Calculated properties

Q: What does r²SCAN give for Ca2SbF (Pmmn)?
A: The hole mass (harmonic mean over directions) is 0.333 m_e.

Task: estimate the SCAN+rVV10 result for CaCd2ZnS4 (R3m) (remark: doubtful: the cell isn't fully relaxed).
Answer: hole mass (harmonic mean over directions) 0.640 m_e

Q: What does PBEsol give for LiBeZrAu (F-43m) (remark: doubtful)?
A: The hole mass (harmonic mean over directions) is 1.126 m_e.

Task: estimate the r²SCAN result for CaCuN (P42/mmc) (remark: doubtful).
Answer: hole mass (harmonic mean over directions) 1.404 m_e

Q: What does LDA give for Ag2ZnSiS2Se2 (C2)?
A: The hole mass (harmonic mean over directions) is 0.992 m_e.

Task: estimate the LDA result for CsSnCl3 (I4/mcm).
Answer: hole mass (harmonic mean over directions) 0.081 m_e, shear modulus (Hill average) 7.53 GPa, Young's modulus (Hill average) 20.84 GPa, elastic constant C11 36.61 GPa and elastic constant C12 25.87 GPa

Task: estimate the r²SCAN result for ScCu2AlO4 (P-3m1) (remark: doubtful).
Answer: hole mass (harmonic mean over directions) 2.425 m_e

Task: estimate the r²SCAN result for SnC5Si2 (I-4).
Answer: hole mass (harmonic mean over directions) 0.430 m_e